Calculated properties

formula; symmetry; system; theory; remark; result
gaseous Hf(SH)4; -; name: tetrakis(sulfanyl)hafnium; binary-encounter-Bethe (BEB) theory on G0W0 levels//ωB97X-D3(BJ); not checked against measurements; "σ_ion (total, electron impact, 12 eV) 1.45 Å²; σ_ion (total, electron impact, 15 eV) 4.94 Å²; σ_ion (total, electron impact, 20 eV) 10.4 Å²; σ_ion (total, electron impact, 30 eV) 17.0 Å²; σ_ion (total, electron impact, 50 eV) 21.2 Å²; σ_ion (total, electron impact, 70 eV) 21.3 Å²"
diamond-cubic Ge; Fd-3m; Al on Ge's site next to N on Ge's site, net spin 1 μB at charge -1 and 0 μB at charge -2; HISS; one charge is never the lowest (negative U); "total mass-weighted distortion ΔQ (-1/-2) 3.61 amu^½ Å; max. atomic displacement, -1/-2 0.30 Å"
reaction of HF with Ge(OH)F2–OSiH3 (model compound for oxidized SiGe) that cleaves the Ge–O linkage in aqueous solution; -; 3 additional explicit waters, etchant concentration 1 mol/L, associative mechanism, alternative to the lowest-energy path located; LC-ωPBE-D3(BJ)/SMD//B3LYP-D4; this method missed its lab check; free energy of activation ΔG_act (25 °C, max. rise from reactants or any prior minimum) 47.6 kJ mol⁻¹
quartz (SiO2); #154; Hf_{Si}–P_{Si} complex, charge-state-specific ground-state geometry; DD-r²SCAN; not checked against measurements; "lowest principal value of the force dipole tensor at defect charge q = +1, Fermi level at the top of the valence band (positive when it dilates the crystal) -4.0 eV; P2 (principal elastic dipole components ordered P1 ≤ P2 ≤ P3, positive = expansive), q = +1, EF = E_VBM 3.3 eV; largest principal elastic dipole component, q = +1, Fermi level referenced to and set at the VBM (positive sign for lattice dilation) 9.3 eV"
SiH3CH3* → CH3* + SiH3* on HfSi(210) (Si-term., b < c < a); -; -; r²SCAN+rVV10//rev-vdW-DF2; the same calculation in rev-vdW-DF2 missed its lab check; "activation energy (Ea) relative to the adsorbed reactant state 1.16 eV; energy of the activated complex relative to the reactant in the gas phase -0.19 eV"
pristine iridium (111) substrate; -; "surface Ir atom (bonded to H and 9 Ir, and to Si of the adsorbate; 0.1 Å above the adsorbate-free surface's top heavy atom; one of 3 alike) beside the adsorbed product of the step SiH3* → SiH2* + H* (earlier: SiH4 dissociates at its bond to H), at a coverage of 0.98/nm²"; PBEsol ΔSCF on r²SCAN+rVV10 geometries; "its lab check passed, but had no case like this; one H had left the Si atom beforehand, which the equation doesn't show; the product may have lower forms"; "Ir 4f7/2 core-level binding energy relative to EF (calibrated against one experimental peak) 60.48 eV; iridium 4f7/2 core-electron binding energy shift (ΔCEBE) from the same level in the substrate -0.33 eV"
Ru2Al3; #139; V_Ru–C complex, C coordinated by 4 Ru and 1 Al, one Al displaced from its site onto the Ru sublattice, vacancy formation energy included, C from CH4 with H2 as by-product, removed Ru referenced to elemental Ru; RPBE on rescaled r²SCAN geometries; not checked against measurements; "heat of solution without zero-point correction 5.00 eV; ZPE-corrected solution energy (ZPE from r2SCAN) 4.45 eV"
amorphous Ta2O5 with a surface OH density of 4.7 nm⁻²; -; "surface O atom (bonded to 2 Ta, and to Zr of the adsorbate; 1.6 Å below the adsorbate-free surface's top heavy atom) beside the adsorbed product of the step O-H* + Zr(NEtMe)4 → O-Zr(NEtMe)3* + HNEtMe, at a coverage of 0.79/nm²"; PBEsol ΔSCF on r²SCAN+rVV10 geometries; "its lab check passed, but had no case like this; one small patch, and a learned potential made the glass; the surface is metastable, as it has a lower form; the product may have lower forms"; "O 1s BE (vs. E_vac of the adsorbate-free surface, one-point calibration to experiment) 535.04 eV; oxygen 1s core-electron binding energy shift (ΔCEBE) from the same level in the substrate -0.30 eV"
aqueous-phase reaction of H2O with Si(SiH3)F2-SiH3 (Si cluster model) that breaks the Si-Si bond; -; associative mechanism, in pure water, 6 extra water molecules treated explicitly; ωB97M-V/SMD//B3LYP-D4; this method missed its lab check; "free energy of the pre-reaction complex with respect to the isolated reactants at 25 °C 20.1 kJ mol⁻¹; ΔG at 25 °C from the separated reactants to the first transition state (Si–O bond formation with hydrogen transfer) 37.1 kJ mol⁻¹; Gibbs free energy of the first intermediate (adduct) relative to the separated reactants at 25 °C 17.2 kJ mol⁻¹; G_rel of the second TS (Si–Si bond rupture, 25 °C, zero at the isolated reactants) 66.1 kJ mol⁻¹; Gibbs free energy of the second intermediate (bond cleaved, new group on the central atom) relative to the separated reactants at 25 °C 61.8 kJ mol⁻¹; free energy of the product complex with respect to the isolated reactants at 25 °C -100.8 kJ mol⁻¹"
bare Al(111); -; Ta atom (bonded to 5 Cl, and to 4 Al of the surface) of intact adsorbed TaCl5, coverage 0.91 per nm²; PBEsol ΔSCF on r²SCAN+rVV10 geometries; "its lab check passed, but had no case like this; its calibration, in a metal, may not carry over; less sure for a transition metal in a compound"; Ta 4f7/2 core-level binding energy relative to EF (calibrated against one experimental peak) 23.72 eV
zinc-blende GaP; #216; V_{P}–H_{i} complex, charge +1, spin 1/2, about Cs symmetry, nucleus: Ga with 3 P at 2.31 to 2.32 Å, 4.03 Å from the atom with the most spin, mean of 2 alike; PBEsol on HSE06 geometries; this charge is never the stable one; integrated spin magnetization in the atom's Voronoi volume 0.080 electrons
HfSi2; #63; freestanding (110) thin film (t = 1.18 nm), 20 atomic layers, symmetric Si termination, as-cut d12 = 0.38 Å to the subsurface Si layer; r2SCAN; not checked against measurements; "per-atom excess energy E_exc vs. bulk (0 K, extra atoms vs. diamond Si) 0.289 eV per atom; excess energy per unit nominal surface area at 0 K with diamond-structure silicon as the reference for surplus atoms 1.69 J/m²"
the reaction Mo(CH2CHCHCH2)3* → Mo(CH2CHCHCH2)2(CH2CHCCH2)* + H* on Mo(110) precovered with 9.1 CO per nm²; -; 1.75 nm² cell; harmonic transition-state theory on r²SCAN+rVV10//rev-vdW-DF2; "the same calculation in rev-vdW-DF2 missed its lab check on clean surfaces' barriers; any barrier to entering the layer is left out; may be too fast, as any rise to the separated fragments isn't counted"; log10 of the reactive sticking coefficient at 300 °C, neglecting site blocking by the layer -0.7
c-BN; -; N_{B}, charge +1, spin 1/2, about C3v symmetry, nucleus: B with 4 N at 1.54 to 1.57 Å, 4.22 Å from the atom with the most spin, mean of 3 alike; PBEsol on HSE06 geometries; -; "a_iso(¹¹B) 6.53 MHz; axial part b of the boron-11 hyperfine tensor (where A∥ = a + 2b) 0.98 MHz; ¹¹B nuclear quadrupole coupling eQV_zz/h 0.56 MHz; integrated spin magnetization in the atom's Voronoi volume 0.008 electrons"
clean (110)-oriented In0.5Ga0.5As surface; -; F atom (bonded to Ga and In of the surface) of reacted ClF3 (split into Cl (on As and In), F (on Ga), F (on In) and F (on Ga and In)), at a coverage of 0.69/nm²; r²SCAN+rVV10; "the alloy is an ordered stand-in; other products may be lower"; "length of the F-Ga bond to the substrate 1.90 Å; length of the F-In bond to the substrate 2.27 Å; height above the topmost non-hydrogen atom of the adsorbate-free surface -2.0 Å"
TiSi2; #70; stoichiometric, a < b < c; r²SCAN + transition-state theory with r²SCAN vibrations; "this method missed its lab check on diffusion in compounds; leaves out a mechanism that could be faster; a lower path may exist"; Arrhenius prefactor of the a-axis net-transport (non-tracer) diffusivity of Ti 2 cm²/s